DFT-r2SCAN run on 4H-SiC, O atom occupying a C lattice site next to an O atom occupying a C lattice site, 4H, q = -1, C1 defect symmetry finished: smallest bond length r(O–Si) at the defect centre = 1.671 Å, average O–Si bond length (2 bonds) for the defect O atom farther from its nearest Si = 1.770 Å, net spin magnetic moment = 1 μB
r2SCAN+rVV10 run on SiO₂(101) (α-cristobalite, single SiOH: 4.9 nm⁻²), surface O atom (bonded to Si, and to Hf of the adsorbate; 0.3 Å below the adsorbate-free surface's top heavy atom) beside the adsorbed product of the step O-Hf(NEtMe)3* + H2S → O-Hf(NEtMe)2(SH)* + HNEtMe (earlier: Hf(NEtMe)4 binds at O-H and loses NEtMe as HNEtMe), 0.61 nm⁻² coverage (remark: the product may have lower forms) finished: d_O-Si = 1.59 Å, surface–adsorbate O–Hf bond length = 1.98 Å